Computed values

TiCuAl2 (Cm), Ta substituting for Ti, 1 in 9 / r2SCAN+SOC / average DOS within approximately ±0.4 eV of the Fermi level 0.588 states/eV per atom
CsKHf₂Te₄ (Pm, #6) / DFT-PBEsol / average DOS within approximately ±0.4 eV of the Fermi level 0.449 states/eV per atom / energy of mixing ΔE_mix (reference states: KHfTe₂ and CsHfTe₂, both in space group R3m) 8.983 meV atom⁻¹
Y₃PdZn₃Si₂ (P31m, #157), neutral antisite Zn on the Si sublattice, 27-atom simulation cell / DFT (r2SCAN) / average DOS within approximately ±0.4 eV of the Fermi level 0.430 states/eV per atom
Ag₃Al (C2/m, #12), Ga incorporated on the Al sublattice, substituted fraction x = 1/8 / DFT (r2SCAN) / average DOS within approximately ±0.4 eV of the Fermi level 0.269 states/eV per atom
ScPd2Zn3 (P6/mmm), Pt substituting for Pd, 25% Pt / HSEsol / average DOS within approximately ±0.4 eV of the Fermi level 0.438 states/eV per atom
Cu₄NiSi₂S₇ (P1, #1), Ag incorporated on the Cu sublattice (site 2 of 2), substituted fraction x = 1/8 / DFT-PBEsol / average DOS within approximately ±0.4 eV of the Fermi level 0.453 states/eV per atom / degree of spin polarisation around EF -16.06 % / total spin moment per cell 2.542 μ_B / highest spin magnetic moment among all atomic sites 0.691 μ_B
Y4AuAl3 (P4/mmm), neutral Y vacancy (14-fold site), 32-atom cell / DFT-PBEsol / average DOS within approximately ±0.4 eV of the Fermi level 0.565 states/eV per atom
MnSnSb₂O₈ (Cmmm, #65) / WC (remark: not the ground state) / average DOS within approximately ±0.4 eV of the Fermi level 0.165 states/eV per atom / degree of spin polarisation around EF 79.94 % / highest spin magnetic moment among all atomic sites 4.285 μ_B
MoNi₂Si₃ (Pmc2₁, #26), Fe incorporated on the Mo sublattice, substituted fraction x = 1/4 / DFT (r2SCAN) / average DOS within approximately ±0.4 eV of the Fermi level 0.272 states/eV per atom / degree of spin polarisation around EF 9.15 % / total spin moment per cell 1.973 μ_B / highest spin magnetic moment among all atomic sites 1.934 μ_B
Mn₂Co₃Ge (P3̄m1, #164) / DFT (r2SCAN) / average DOS within approximately ±0.4 eV of the Fermi level 0.505 states/eV per atom / degree of spin polarisation around EF 59.86 % / highest spin magnetic moment among all atomic sites 3.232 μ_B
Ti₃Ta₂NbRu₆ (I4/mmm, #139), neutral Ti vacancy defect (site 1 of 2), 24-atom simulation cell / HSE03 / average DOS within approximately ±0.4 eV of the Fermi level 0.349 states/eV per atom
Mn5Si3-type pentatitanium trisilicide, Co incorporated on the Ti sublattice (15-fold site), substituted fraction x = 1/20 / DFT (r2SCAN) / average DOS within approximately ±0.4 eV of the Fermi level 0.705 states/eV per atom
PdAgZn2 (Fm-3m), Cu substituting for Pd, 1 in 8 / DFT-PBEsol / average DOS within approximately ±0.4 eV of the Fermi level 0.291 states/eV per atom
WSnS4 (Pmmn) / optB86b-vdW / average DOS within approximately ±0.4 eV of the Fermi level 0.384 states/eV per atom
titanium disilicide (P3₂12, #153), Ni incorporated on the Ti sublattice, substituted fraction x = 1/9 / DFT (r2SCAN) / average DOS within approximately ±0.4 eV of the Fermi level 0.378 states/eV per atom
La3BiO (R-3m), H substituting for O, 1 in 9 / HSEsol / average DOS within approximately ±0.4 eV of the Fermi level 0.806 states/eV per atom
ScPt7 (Fm-3m), neutral Pt vacancy (next to 10 Pt and 2 Sc), 32-atom cell / hybrid DFT (HSE06) / average DOS within approximately ±0.4 eV of the Fermi level 0.702 states/eV per atom
Zr₅In (P6̄2m, #189) / MS-B86bl / average DOS within approximately ±0.4 eV of the Fermi level 0.992 states/eV per atom
La2AlSi (Pmc21), neutral Al vacancy, 32-atom cell / HISS / average DOS within approximately ±0.4 eV of the Fermi level 0.728 states/eV per atom
Ca2InGa3Al4 (P-4m2) / DFT (LDA) / average DOS within approximately ±0.4 eV of the Fermi level 0.299 states/eV per atom
TiWB₂ (Pmc2₁, #26) / hybrid DFT (HSE06) / average DOS within approximately ±0.4 eV of the Fermi level 0.153 states/eV per atom
AuCuAg2 (P4/mmm) / DFT (r2SCAN) / average DOS within approximately ±0.4 eV of the Fermi level 0.264 states/eV per atom
SrCuTiH₆ (F4̄3m, #216), neutral antisite Ti on the Sr sublattice, 36-atom simulation cell / DFT (r2SCAN) / average DOS within approximately ±0.4 eV of the Fermi level 0.187 states/eV per atom / degree of spin polarisation around EF 43.22 % / total spin moment per cell 5.974 μ_B / highest spin magnetic moment among all atomic sites 1.919 μ_B
Zr₂Nb₂C₃ (R3̄m, #166), neutral C vacancy defect (next to 6 Nb), 28-atom simulation cell / vdW-DF3-opt2 / average DOS within approximately ±0.4 eV of the Fermi level 0.476 states/eV per atom